{"compound": "Ta3NbV2C3", "space_group": "Cm", "system": "neutral Ta vacancy (site 3 of 3), 27-atom cell, from the pure elements", "method": "rev-vdW-DF2", "remark": "doubtful: it includes the strain energy of another functional's geometry", "formation energy E_f [eV]": 5.08}
{"compound": "Mg₃HfNi₈", "space_group": "Cm", "system": "neutral Ni monovacancy (site 2 of 4), supercell size: 36 atoms, reference: pure elements", "method": "DFT (PBEsol)", "formation energy E_f [eV]": 1.64}
{"compound": "Mg2Ir3Zn6", "space_group": "C2/m", "system": "neutral Ir vacancy (next to 2 Mg and 10 Zn), 33-atom cell, from the pure elements", "method": "r2SCAN meta-GGA", "formation energy E_f [eV]": 1.31}
{"compound": "HfTi₄N₄", "space_group": "I4/m", "system": "neutral Ti self-interstitial, supercell size: 36 atoms, reference: pure elements", "method": "DFT (PBEsol)", "formation energy E_f [eV]": 6.60}
{"compound": "Cs₂TeCl₄I₂", "space_group": "I4/mmm", "system": "neutral I-on-Te antisite, supercell size: 36 atoms, reference: pure elements", "method": "PET-OMat-S+D3(BJ) (machine-learned potential)", "formation energy E_f [eV]": 2.31}
{"compound": "Co₂Pd₃Ni₃", "space_group": "Cm", "system": "neutral Ni-on-Pd antisite (next to 4 Co, 5 Ni and 3 Pd), supercell size: 24 atoms, reference: pure elements", "method": "DFT (PBEsol)", "formation energy E_f [eV]": -0.02}
{"compound": "HfTiCu₂Ge₄", "space_group": "P4mm", "system": "neutral Hf monovacancy, supercell size: 32 atoms, reference: pure elements", "method": "r2SCAN meta-GGA", "formation energy E_f [eV]": 3.57}
{"compound": "Ga₃AlP₂Sb₂", "space_group": "Cmm2", "system": "neutral Ga monovacancy (site 1 of 2), supercell size: 32 atoms, reference: pure elements", "method": "LAK", "remark": "doubtful: it includes the strain energy of another functional's geometry", "formation energy E_f [eV]": 2.46}